Simulation summary

| Crystal | Space group | Method | Result |
|---|---|---|---|
| Hf2PaNa3S6 | C2/m, no. 12 | r2SCAN meta-GGA | V_zz(Hf) -2.51 ×10²¹ V/m²; Hf-site field-gradient asymmetry parameter 0.41; Hf quadrupolar coupling magnitude 204 MHz; highest ν_NQR(Hf) 43.1 MHz |
| In4Rh2La3 | P-6, no. 174 | r2SCAN meta-GGA | V_zz(La) 4.37 ×10²¹ V/m²; La-site field-gradient asymmetry parameter 0.35; La quadrupolar coupling magnitude 21.8 MHz; highest ν_NQR(La) 4.61 MHz |
| ZrK2I4Cl2 | C2/m, no. 12 | r²SCAN+rVV10 | V_zz(K) -0.83 ×10²¹ V/m²; K-site field-gradient asymmetry parameter 0.21; K quadrupolar coupling magnitude 1.21 MHz; highest ν_NQR(K) 0.609 MHz; V_zz(Zr) -9.17 ×10²¹ V/m²; Zr-site field-gradient asymmetry parameter 0.03 |
| Zn15Mn2Sc2 | R-3m, no. 166 | r2SCAN meta-GGA | V_zz(Sc) 0.13 ×10²¹ V/m²; Sc-site field-gradient asymmetry parameter 0.00; Sc quadrupolar coupling magnitude 0.680 MHz; highest ν_NQR(Sc) 0.146 MHz; V_zz(Mn) 0.42 ×10²¹ V/m²; Mn-site field-gradient asymmetry parameter 0.00 |
| AgMg2Ac | Cmcm, no. 63 | r2SCAN meta-GGA | V_zz(Ac) -13.6 ×10²¹ V/m²; Ac-site field-gradient asymmetry parameter 0.82; V_zz(Mg) 0.56 ×10²¹ V/m²; Mg-site field-gradient asymmetry parameter 0.93; Mg quadrupolar coupling magnitude 2.68 MHz; highest ν_NQR(Mg) 0.716 MHz |
| Sn2PdLa2 | C2/m, no. 12 | r2SCAN meta-GGA | V_zz(Pd) 13.9 ×10²¹ V/m²; Pd-site field-gradient asymmetry parameter 0.08; Pd quadrupolar coupling magnitude 222 MHz; highest ν_NQR(Pd) 66.5 MHz |
| NiLa4Ge | C2/c, no. 15 | r2SCAN meta-GGA | V_zz(Ni) 10.4 ×10²¹ V/m²; Ni-site field-gradient asymmetry parameter 0.65; Ni quadrupolar coupling magnitude 40.6 MHz; highest ν_NQR(Ni) 21.7 MHz; V_zz(Ge) 6.28 ×10²¹ V/m²; Ge-site field-gradient asymmetry parameter 0.19 |
| Y2CuAl2 | C2/m | r2SCAN meta-GGA | V_zz(Cu) 2.16 ×10²¹ V/m²; Cu-site field-gradient asymmetry parameter 0.16; Cu quadrupolar coupling magnitude 11.5 MHz; highest ν_NQR(Cu) 5.78 MHz |
| InBiCaCl6 | P-31c, no. 163 | r²SCAN+rVV10 | V_zz(Cl) 8.36 ×10²¹ V/m²; Cl-site field-gradient asymmetry parameter 0.58; Cl quadrupolar coupling magnitude 16.5 MHz; highest ν_NQR(Cl) 8.70 MHz |
| EuCrO3 | Pnma | r²SCAN+U | V_zz(Cr) -1.20 ×10²¹ V/m²; Cr-site field-gradient asymmetry parameter 0.23; Cr quadrupolar coupling magnitude 4.35 MHz; highest ν_NQR(Cr) 2.20 MHz |
| Rh3GaSr8O16 | I-42m, no. 121 | r2SCAN meta-GGA | V_zz(Ga) -5.52 ×10²¹ V/m²; Ga-site field-gradient asymmetry parameter 0.40; Ga quadrupolar coupling magnitude 22.8 MHz; highest ν_NQR(Ga) 11.7 MHz |
| orthorhombic zinc monoantimonide | - | r2SCAN meta-GGA | V_zz(Zn) 4.30 ×10²¹ V/m²; Zn-site field-gradient asymmetry parameter 0.94; Zn quadrupolar coupling magnitude 12.7 MHz; highest ν_NQR(Zn) 3.39 MHz; V_zz(Sb) 20.2 ×10²¹ V/m²; Sb-site field-gradient asymmetry parameter 0.56 |
| Re2O5(SO4)2 | Pba2 | r²SCAN+rVV10 | V_zz(Re) 13.9 ×10²¹ V/m²; Re-site field-gradient asymmetry parameter 0.67; Re quadrupolar coupling magnitude 653 MHz; highest ν_NQR(Re) 182 MHz; V_zz(S) -6.69 ×10²¹ V/m²; S-site field-gradient asymmetry parameter 0.68 |
| InPt3B | R-3m, no. 166 | r2SCAN meta-GGA | V_zz(In) 7.34 ×10²¹ V/m²; In-site field-gradient asymmetry parameter 0.00; In quadrupolar coupling magnitude 137 MHz; highest ν_NQR(In) 22.8 MHz; V_zz(B) -0.71 ×10²¹ V/m²; B-site field-gradient asymmetry parameter 0.00 |
| C26H28N6O4S2 | P-1, no. 2 | r²SCAN+rVV10 | V_zz(S) -19.8 ×10²¹ V/m²; S-site field-gradient asymmetry parameter 0.33; S quadrupolar coupling magnitude 33.3 MHz; highest ν_NQR(S) 17.0 MHz |
| Ag2EuSrSb2 | P-3m1, no. 164 | r²SCAN+rVV10 | V_zz(Sr) -0.05 ×10²¹ V/m²; Sr-site field-gradient asymmetry parameter 0.00; Sr quadrupolar coupling magnitude 0.401 MHz; highest ν_NQR(Sr) 0.067 MHz; V_zz(Eu) 1.17 ×10²¹ V/m²; Eu-site field-gradient asymmetry parameter 0.00 |
| ScPt2Al4 | Pnma | r2SCAN meta-GGA | V_zz(Sc) 2.84 ×10²¹ V/m²; Sc-site field-gradient asymmetry parameter 0.23; Sc quadrupolar coupling magnitude 15.1 MHz; highest ν_NQR(Sc) 3.21 MHz |
| SnIn5Ag | C2/c, no. 15 | r2SCAN meta-GGA | V_zz(Ag) 2.26 ×10²¹ V/m²; Ag-site field-gradient asymmetry parameter 0.52; V_zz(Sn) 4.35 ×10²¹ V/m²; Sn-site field-gradient asymmetry parameter 0.36 |
| Co(VO)2(PO4)2·4H2O | P-1, no. 2 | r²SCAN+U | V_zz(Co) -14.5 ×10²¹ V/m²; Co-site field-gradient asymmetry parameter 0.21; Co quadrupolar coupling magnitude 147 MHz; highest ν_NQR(Co) 31.4 MHz; V_zz(V) 10.7 ×10²¹ V/m²; V-site field-gradient asymmetry parameter 0.00 |
| Sr2CuAg | Amm2 | r2SCAN meta-GGA | V_zz(Cu) 2.69 ×10²¹ V/m²; Cu-site field-gradient asymmetry parameter 0.95; Cu quadrupolar coupling magnitude 14.3 MHz; highest ν_NQR(Cu) 8.15 MHz; V_zz(Ag) 6.01 ×10²¹ V/m²; Ag-site field-gradient asymmetry parameter 0.83 |
| Cu4Ca2As3P | P-4m2, no. 115 | r2SCAN meta-GGA | V_zz(Ca) 0.79 ×10²¹ V/m²; Ca-site field-gradient asymmetry parameter 0.03; Ca quadrupolar coupling magnitude 0.780 MHz; highest ν_NQR(Ca) 0.167 MHz; V_zz(P) -7.53 ×10²¹ V/m²; P-site field-gradient asymmetry parameter 0.00 |
| CaAs2O6 | P63/mcm, no. 193 | r2SCAN meta-GGA | V_zz(Ca) -3.16 ×10²¹ V/m²; Ca-site field-gradient asymmetry parameter 0.00; Ca quadrupolar coupling magnitude 3.11 MHz; highest ν_NQR(Ca) 0.667 MHz; V_zz(As) 1.34 ×10²¹ V/m²; As-site field-gradient asymmetry parameter 0.00 |
| MgBF5 | C2/c, no. 15 | r2SCAN meta-GGA | V_zz(Mg) -3.79 ×10²¹ V/m²; Mg-site field-gradient asymmetry parameter 0.09; Mg quadrupolar coupling magnitude 18.2 MHz; highest ν_NQR(Mg) 5.47 MHz; V_zz(B) -0.123 ×10²¹ V/m²; B-site field-gradient asymmetry parameter 0.80 |
| Mg2Cu2Al3 | C2/m | r2SCAN meta-GGA | V_zz(Mg) -0.97 ×10²¹ V/m²; Mg-site field-gradient asymmetry parameter 0.18; Mg quadrupolar coupling magnitude 4.69 MHz; highest ν_NQR(Mg) 1.40 MHz; V_zz(Cu) 1.13 ×10²¹ V/m²; Cu-site field-gradient asymmetry parameter 0.15 |
| YRhIn4 | Cmcm | r2SCAN meta-GGA | V_zz(Y) 6.14 ×10²¹ V/m²; Y-site field-gradient asymmetry parameter 0.21; V_zz(Rh) 3.60 ×10²¹ V/m²; Rh-site field-gradient asymmetry parameter 0.02 |
| SnCdHgSe4 | I-4, no. 82 | r²SCAN+rVV10 | V_zz(Cd) 2.39 ×10²¹ V/m²; Cd-site field-gradient asymmetry parameter 0.00; V_zz(Sn) -2.04 ×10²¹ V/m²; Sn-site field-gradient asymmetry parameter 0.00; V_zz(Se) 21.9 ×10²¹ V/m²; Se-site field-gradient asymmetry parameter 0.69 |
| Cu4MgSc3 | R-3m, no. 166 | r2SCAN meta-GGA | V_zz(Mg) 0.36 ×10²¹ V/m²; Mg-site field-gradient asymmetry parameter 0.00; Mg quadrupolar coupling magnitude 1.73 MHz; highest ν_NQR(Mg) 0.520 MHz |
| MgLiFrS2 | I-4m2, no. 119 | r²SCAN+rVV10 | V_zz(Mg) 1.02 ×10²¹ V/m²; Mg-site field-gradient asymmetry parameter 0.00; Mg quadrupolar coupling magnitude 4.91 MHz; highest ν_NQR(Mg) 1.47 MHz; V_zz(S) 2.60 ×10²¹ V/m²; S-site field-gradient asymmetry parameter 0.58 |
| Rb8AuI4Cl3 | R-3m | r²SCAN+rVV10 | V_zz(Cl) -0.80 ×10²¹ V/m²; Cl-site field-gradient asymmetry parameter 0.41; Cl quadrupolar coupling magnitude 1.58 MHz; highest ν_NQR(Cl) 0.813 MHz |
| Ac2LaRb3O6 | C2/m, no. 12 | r2SCAN meta-GGA | V_zz(La) 17.1 ×10²¹ V/m²; La-site field-gradient asymmetry parameter 0.00; La quadrupolar coupling magnitude 85.1 MHz; highest ν_NQR(La) 18.2 MHz; V_zz(Ac) 46.7 ×10²¹ V/m²; Ac-site field-gradient asymmetry parameter 0.00 |
| K2PdS4C4N4 | P21/c, no. 14 | r2SCAN meta-GGA | V_zz(K) -1.28 ×10²¹ V/m²; K-site field-gradient asymmetry parameter 0.80; K quadrupolar coupling magnitude 1.87 MHz; highest ν_NQR(K) 1.03 MHz |
| Mg3MnS4 | P2/c | r2SCAN meta-GGA | V_zz(Mn) 0.046 ×10²¹ V/m²; Mn-site field-gradient asymmetry parameter 0.10; Mn quadrupolar coupling magnitude 0.369 MHz; highest ν_NQR(Mn) 0.111 MHz |